{"compound": "Bi1 Fe2 P1", "space_group": "No. 187", "system": "pressurized to 5 GPa", "method": "PBE", "calculated band gap [eV]": 0.00}
{"compound": "Cl3 V1", "system": "2D form, ε_biax = +1.2% in plane", "method": "BLYP", "net moment [μB/atom]": 0.50}
{"compound": "Ge1 Te4 Zr1", "space_group": "No. 36", "system": "-3.6% uniaxial deformation along [001], cell otherwise fixed", "method": "PET-MAD-S 1.6+D3(BJ) (machine-learned potential)", "energy relative to the unstrained cell [meV/atom]": 8.470, "uniaxial stress, positive in tension [GPa]": -2.703}
{"compound": "LaBi", "space_group": "Fm-3m", "system": "on the lattice of LaSb", "method": "PBE", "remark": "without LO-TO splitting", "top optical phonon [cm-1]": 117}
{"compound": "Co2 Mn1 Ru1 Sn2", "space_group": "No. 164", "method": "PET-OMat-S (machine-learned potential)", "shear modulus (Hill average) [GPa]": 64.27, "Young's modulus (Hill average) [GPa]": 170.1, "elastic constant C11 [GPa]": 273.6, "elastic constant C12 [GPa]": 114.4, "elastic constant C13 [GPa]": 109.0, "elastic constant C33 [GPa]": 237.6}
{"compound": "Ba1 Cu3 O4", "space_group": "No. 65", "system": "+2.4% shear, axes [100] and [001]", "method": "SevenNet-l3i5 (machine-learned potential)", "energy relative to the unstrained cell [meV/atom]": 0.553, "shear stress [GPa]": 0.474}
{"compound": "Pt1 Si1 Ti1", "space_group": "No. 216", "system": "(001)-plane biaxial strain: -1.6%", "method": "revPBE", "energy relative to the unstrained cell [meV/atom]": 5.475, "mean in-plane stress, positive in tension [GPa]": -3.137}
{"compound": "S1 Ta1 Te1", "space_group": "No. 216", "method": "PET-MAD-S 1.6 (machine-learned potential)", "energy of formation [eV/atom]": -0.80}
{"compound": "Ag2Ni3SbO8", "space_group": "R-3m", "system": "at 12 GPa", "method": "PBEsol", "change in volume [%]": -6.540}
{"compound": "Fe3Al", "space_group": "P63/mmc", "system": "at 12 GPa", "method": "MEAM (force field)", "enthalpy relative to the Fm-3m structure [meV/atom]": 1.84}
{"compound": "Au3 Pd1", "space_group": "No. 139", "system": "-1.5% [001] uniaxial strain", "method": "PBEsol", "volume [Å³/atom]": 16.3}
{"compound": "Ge1 S1 Se1", "space_group": "No. 156", "method": "PBE+D3(BJ)", "volume [Å³/atom]": 20.8}
{"compound": "NaCl-type BaO", "method": "PET-OMat-S+D3(BJ) (machine-learned potential)", "bulk modulus [GPa]": 79, "lab value": "bulk modulus 72 GPa (adiabatic)"}
{"compound": "Ge1 Pb1", "space_group": "No. 216", "system": "+0.8% [111] uniaxial strain", "method": "LDA", "density of states within about 0.2 eV of the Fermi level [states/eV per atom]": 0.166, "mean Fermi velocity [10⁵ m/s]": 8.340, "energy relative to the unstrained cell [meV/atom]": 0.462, "uniaxial stress, positive in tension [GPa]": 0.607}
{"compound": "Co1 Nb1 Si2", "space_group": "No. 123", "method": "PBEsol", "energy of formation [eV/atom]": -0.38}
{"compound": "C1 Li1", "space_group": "No. 71", "method": "GLLB-SC", "remark": "doubtful", "mean electron mass [m_e]": 0.78}